First-principles data

We ran r²SCAN on monoclinic Cu3 Se8 V4 (space group Cm) and found that its plasma frequency is 0.69 eV, its vF,rms is 1.50 ×10⁵ m/s, its product of electrical resistivity ρ and carrier mean free path λ is 179 ×10⁻¹⁶ Ω m², its lowest plasma frequency ωp is 0.55 eV, its max. plasma freq. is 0.83 eV and its resistivity–mean free path product along the best axis is 130 ×10⁻¹⁶ Ω m².

We ran r²SCAN on BaZnGa2 (space group R-3m) and found that its plasma frequency is 4.26 eV, its vF,rms is 6.17 ×10⁵ m/s, its product of electrical resistivity ρ and carrier mean free path λ is 18.7 ×10⁻¹⁶ Ω m², its lowest plasma frequency ωp is 3.13 eV, its max. plasma freq. is 4.73 eV and its resistivity–mean free path product along the best axis is 16.3 ×10⁻¹⁶ Ω m².

When hexagonal B1 Ge3 Ta5 (space group P6₃/mcm) is calculated with r²SCAN, the plasma frequency is 3.70 eV, the vF,rms is 4.30 ×10⁵ m/s, the product of electrical resistivity ρ and carrier mean free path λ is 16.5 ×10⁻¹⁶ Ω m², the lowest plasma frequency ωp is 3.40 eV, the max. plasma freq. is 4.22 eV and the resistivity–mean free path product along the best axis is 12.9 ×10⁻¹⁶ Ω m².

We ran r²SCAN on orthorhombic Ga1 Pd1 Y1 (space group Pnma) and found that its plasma frequency is 3.78 eV, its vF,rms is 4.42 ×10⁵ m/s, its product of electrical resistivity ρ and carrier mean free path λ is 16.0 ×10⁻¹⁶ Ω m², its lowest plasma frequency ωp is 3.08 eV, its max. plasma freq. is 4.12 eV and its resistivity–mean free path product along the best axis is 13.4 ×10⁻¹⁶ Ω m².